[r²SCAN+rVV10] orthorhombic TlTaSe3 [Pnma, #62]: κph,a (300 K, r2SCAN BTE) = 0.34 W/m·K, lattice thermal conductivity along the b axis at 300 K (BTE, r2SCAN) = 1.74 W/m·K, c-axis lattice thermal conductivity at 300 K from the Boltzmann transport equation with r2SCAN = 0.29 W/m·K, phonon mean free path at 50% cumulative lattice thermal conductivity at 300 K (BTE, r2SCAN) = 3.3 nm, isotopically pure average lattice thermal conductivity at 300 K (r2SCAN, BTE) = 0.80 W/m·K, fractional four-phonon contribution to the inverse lifetime of heat-carrying phonons at 300 K from Boltzmann transport theory at the r2SCAN level = 18.8 %
[r²SCAN] orthorhombic Sc2SbS [Pnma, #62]: rms Fermi velocity = 3.47 10⁵ m/s, plasma frequency ωp along a = 2.55 eV, Drude plasma frequency for E ∥ b = 2.55 eV, plasma frequency for light polarized along c = 1.48 eV
[r²SCAN] tetragonal La10Sn4O3 [I4/mmm, #139]: formation enthalpy = -1.59 eV/atom
[r²SCAN+U] (010)-oriented monoclinic ZnMnSi2O6 surface [P2_1/c, #14]: ionization energy = 6.26 eV
[r²SCAN] orthorhombic BaRhSn [Pnma, #62]: formation enthalpy = -0.58 eV/atom
[an independent-particle absorption spectrum (r²SCAN, shifted to HSE06's gap)] orthorhombic indium(III) tungstate: computed blueshift of the optical absorption onset from the electronic band gap = 0.10 eV, birefringence (λ = 589 nm) = 0.007, n at 589 nm = 1.77
[r²SCAN+rVV10] (001)-oriented stannite Cu2ZnSiTe4 surface: ionization energy = 4.68 eV
[r²SCAN+U] monoclinic NpTi2O6 [C2/m, #12]: B0 = 164 GPa
[r²SCAN0] M'-type dysprosium orthotantalate (remark: without LO-TO splitting): ω_max(Γ) = 845 cm-1
[r²SCAN+rVV10] trigonal Hg5TeSe4 [P3m1, #156]: mass density = 7.97 g/cm^3, E_compound − E_competing phases = 34 meV/atom, crystal binding energy relative to isolated atoms = 1.90 eV/atom, Fermi-level density of states = 0.03 per eV per atom
[r²SCAN+rVV10] orthorhombic NaAgCd2F6 [Pmc2_1, #26]: mass density = 5.56 g/cm^3, E_compound − E_competing phases = 45 meV/atom, crystal binding energy relative to isolated atoms = 3.53 eV/atom
[r²SCAN] (110)-oriented orthorhombic LiRhHfO4 surface [Imma, #74]: ionization energy = 4.71 eV